First-principles data

crystal  symmetry  system  method  remark  result
monoclinic GaAl3O6  Cm, #8  -  r2SCAN  -  formation enthalpy -3.0 eV atom⁻¹
10^19 cm⁻³ Ga-doped germanium grown at a temperature of 600 °C  -  -  VASP (PBEsol with hybrid band edges)  an upper limit  log₁₀ of the concentration of compensating charges in cm⁻³ 12
rhombohedral NbSBr  R3m, #160  (11-20)-oriented surface  the study of adsorption in HSE06+D4 (starting from r²SCAN's structures)  -  E_ads of CO (HSE06+D4) -1.14 eV
cubic RbNa2Bi  Fm-3m, #225  -  r²SCAN with spin-orbit coupling  -  E_inv (r2SCAN, negative for inverted bands) 0.10 eV